Compound; Case; Method; Remark; Result
protonolysis reaction MoOCl₄(g) + N₂H₄(g) → MoO(NH₂NH)Cl₃(g) + HCl(g); -; ωB97M-V//ωB97X-D3(BJ); this method missed its lab check on transition metals' reaction enthalpies; "enthalpy of reaction at 298 K -63.8 kJ mol⁻¹; free enthalpy of reaction ΔrG at 100 °C and 1 bar -54.8 kJ mol⁻¹; free enthalpy of reaction ΔrG at 200 °C and 1 bar -52.7 kJ mol⁻¹; free enthalpy of reaction ΔrG at 300 °C and 1 bar -50.8 kJ mol⁻¹; free enthalpy of reaction ΔrG at 400 °C and 1 bar -49.1 kJ mol⁻¹"
Mo at the Σ5 [001] symmetric tilt grain boundary with (210) boundary plane in fcc Ir; substituting for Ir, 3.03 solute atoms per nm²; r2SCAN + Landauer transport; "this method missed its lab check on pure metals' clean boundaries; may not be converged"; "increase in resistance-area product over the clean boundary 0.198 fΩ m²; area-specific resistance 0.654 fΩ m²; mean electron reflection probability 57.2 %; conductance per area from the Landauer formula 0.8752 ×10¹⁵ S/m²"
amorphous multicomponent oxide with In, Ga and Zn cations in a mole ratio of 1:1:2; "Zn atom (neighbours O at 1.88, 1.92 and 1.97 Å; nearest metal In at 3.00 Å; 2.42 Å from the defect) at an O vacancy (charge +1; the missing O was bonded to 1 In and 2 Zn; nearest metals Zn at 1.9 Å, In at 2.0 Å, Zn at 2.4 Å, Zn at 2.8 Å and In at 3.4 Å)"; r2SCAN; "not checked against measurements; a learned potential made the glass; the isotropic part lacks core polarization; this form is never the stable one in HSE06"; "A_iso(⁶⁷Zn) 21.0 MHz; principal ⁶⁷Zn HFCC (smallest in magnitude) 17.8 MHz; principal ⁶⁷Zn hyperfine coupling constant of intermediate magnitude 19.5 MHz; principal ⁶⁷Zn hyperfine coupling constant of largest magnitude 25.8 MHz"
layered hexagonal (held flat) Ga0.75Sc0.25N with O on 6.25% of the anion sites and compensating vacancies on 2.08% of the cation sites; stress-free, one quasi-random Ga35Sc12N45O3 cell; r2SCAN+rVV10; -; "effective coordination number of Ga 4.0; mean bond distance of Ga to its bonded neighbours 1.983 Å; effective coordination number of Sc 4.6; mean bond distance of Sc to its bonded neighbours 2.111 Å; effective coordination number of N 4.1; mean bond distance of N to its bonded neighbours 2.014 Å"
Ge-doped 3C-SiC (F-43m) with 3.7% of the C sites substituted (1.8×10²¹ cm⁻³); periodic array of neutral dopants, at the undoped r2SCAN lattice, site symmetry -43m; r2SCAN; not checked against measurements; "avg. NN bond length at the Ge atom 2.138 Å; Ge off-center displacement 0.00 Å; average first-shell distance around the replaced atom in the undoped lattice 1.887 Å"
the gas-phase reaction Ga(dmap)3 + H2O → Ga(OH)(dmap)2 + Hdmap; dmap: 1-dimethylamino-2-propoxo; transition-state theory on ωB97M(2)//PBE0-D3(BJ); "not checked against measurements; the barrier from the reactants' complex may be much higher"; "log10 of the rate per molecule in s⁻¹ at a co-reactant partial pressure of 100 Pa and 200 °C -0.8; log10 of the rate per molecule in s⁻¹ at a co-reactant partial pressure of 100 Pa and 300 °C -0.4; log10 of the rate per molecule in s⁻¹ at a co-reactant partial pressure of 100 Pa and 400 °C -0.1"
amorphous multicomponent oxide with In, Ga and Zn cations in a mole ratio of 4:1:1; O atom (bonded to 1 In, 1 Ga and 1 Zn at 1.80 to 2.13 Å), defect-free, quenched sample 1; r2SCAN; "such values missed their lab check; a learned potential made the glass"; "¹⁷O NMR quadrupolar coupling parameter C_Q 4.67 MHz; EFG asymmetry parameter η 0.30"
amorphous In-Ga mixed oxide with a molar In-to-Ga ratio of 3:1; Ga atom (bonded to 4 O at 1.82 to 1.89 Å), defect-free, quenched sample 2; r2SCAN with semicore states; "such values missed their lab check; a learned potential made the glass"; ⁷¹Ga NMR quadrupolar coupling parameter C_Q 16.5 MHz